{"compound": "wurtzite Zn₀.₆₇Mg₀.₃₃O with 8.33% Na on the cation sublattice compensated by V_O on 4.17% of O sites", "system": "stress-free, one quasi-random Zn28Mg16Na4O46 cell", "method": "LDA", "remark": "not checked against measurements", "thickness-mode electromechanical coupling coefficient kt² [%]": 16.4}